Mg₂Sc₃Pd₄ [P3̄m1, no. 164], (101̄0)-oriented surface, 7.9 Å film / HSE06 hybrid DFT / vacuum work function: 3.52 eV
Ba₂SiSSe₃ [P2₁/m, no. 11], neutral vacancy on the Ba sublattice (V_{Ba}) (11-fold site), 28-atom cell, from the pure elements / r2SCAN+SOC / ΔE_f: 7.31 eV
V₅Al [C2/m, no. 12], vanadium-site Mo (Mo_{V}) (site 1 of 3), 1 in 20 / r2SCAN meta-GGA / electronic DOS in a window of about ±0.4 eV centered on the Fermi energy: 1.010 states/eV per atom
tetragonal YNbO₄, (001)-oriented surface, 5.4 Å film / HSE12 / theoretical E_g^dir: 6.423 eV; vs measured: bulk YNbO4 (C2/c): optical gap 4.4 eV (luminescence excitation spectrum)
Cr3Si-type Mo₃Si, Mo-site Hf (Hf_{Mo}), 4.17% Hf / HSE06 hybrid DFT / electronic DOS in a window of about ±0.4 eV centered on the Fermi energy: 0.376 states/eV per atom
Au5Cu [P4/mmm], (110) surface, 4.0 Å film / HISS (remark: doubtful) / vacuum work function: 5.20 eV
VCu₂ [P6/mmm, no. 191], (101̄0)-oriented surface, 14.3 Å film / r2SCAN+rVV10 (remark: doubtful: it includes the strain energy of another functional's geometry) / γ_surf: 2.86 J m⁻²
MnAl₄, (110)-oriented slab, about 9 Å thick ({210} on the underlying cubic axes) / PBEsol+DMFT / theoretical band gap E_g: 0.00 eV
MnAlGe [Pnma], neutral Mn-on-Ge antisite, 24-atom cell / MS1 (remark: doubtful: the moment doesn't fit the electron count, so bands are partly filled on this k-mesh) / total magnetization of the cell: 11.4 Bohr magnetons / maximum local spin moment: 3.474 Bohr magnetons
BaMgO₂ [Pnma, no. 62], (010)-oriented surface, 5.2 Å film / DFT-LDA (remark: doubtful: it includes the strain energy of another functional's geometry) / γ_surf: 1.56 J m⁻²
V2Te3 [C2/m] / rVV10 / B_0: 38 GPa
L12 PtCu₃, Pt-site Ti (Ti_{Pt}), 1 in 8 / r2SCAN meta-GGA / a-axis lattice constant: 3.685 angstrom / ⟨d_NN⟩ (dopant site, 12-fold coordination): 2.600 angstrom / volume change per atom: 0.180 %
clinopyroxene MgGeO₃ [C2/c, no. 15], O-site P (P_{O}) (site 2 of 3), 1 in 24 / SCAN / total magnetization of the cell: 1 Bohr magnetons / maximum local spin moment: 0.356 Bohr magnetons
Y₄Zn₃Sn [R3̄m, no. 166] / HSEsol / electronic DOS in a window of about ±0.2 eV centered on the Fermi energy: 0.511 states/eV per atom
L12 Ni₃Fe [Pm3̄m, no. 221], (311)-oriented surface, 6.3 Å film / DFT-LDA / vacuum work function: 4.59 eV
UVC₂ [Pnma, no. 62] / HSEsol / theoretical band gap E_g: 0.00 eV
BaIn₂Ga [Amm2, no. 38], (010)-oriented surface, 12.6 Å film / HSEsol / theoretical band gap E_g: 0.00 eV
TiNb₂Cu [P4mm, no. 99], (110)-oriented surface, 9.2 Å film / r2SCAN meta-GGA / γ_surf: 2.11 J m⁻²
TaVO₅ [Pnma, no. 62], Ta-site Re (Re_{Ta}), 1 in 4 / r2SCAN+rVV10 (remark: doubtful: differences from other cells or methods may come from unequal k-meshes, smearings or other settings) / maximum local spin moment: 0.802 Bohr magnetons
Mg₂La₃Ga₉ [C2/m, no. 12], neutral vacancy on the La sublattice (V_{La}) (next to 14 Ga and 2 Mg), 28-atom cell / r2SCAN meta-GGA / mean outward relaxation of the nearest neighbours around the defect: -0.053 angstrom / max. displacement of host atoms: 0.372 angstrom
Rh₃Cu₇ [C2/m, no. 12], (110)-oriented surface, 3.5 Å film / HSE06 hybrid DFT / theoretical band gap E_g: 0.00 eV
IrNi5PtAg [I212121] / PET-OMat-S (machine-learned potential) / atomic volume: 12.8 Å^3/atom
Y₃Au₂Ge₄ [C2/m, no. 12] / r2SCAN meta-GGA / a-axis lattice constant: 10.81 angstrom / b: 4.373 angstrom / cell length c: 8.308 angstrom / density: 8.240 g/cm3 / average distance from each atom to its closest neighbor: 2.657 angstrom / β (conventional cell): 102.5 degrees
HfRhPtZn [I-4m2] / HISS / electronic DOS in a window of about ±0.4 eV centered on the Fermi energy: 0.215 states/eV per atom